First-principles data

Crystal  Functional  Remark  E_f (q = 0, W-rich, μ_F from F2 gas) [eV]  E_f (q = 0, S-rich, μ_F from F2 gas) [eV]
F on S's site in free-standing monolayer WS2 (2H) under 2% biaxial compression  HSE06  a lower bound, as the guest's own compounds aren't counted; not checked against measurements  -1.36  -0.01